- Ga₄Al₂P₃Sb₃ (space group P3m1, No. 156), In atom occupying a Ga lattice site (site 4 of 4), substitution level 1/12: PBEsol substitution energy 0.02 eV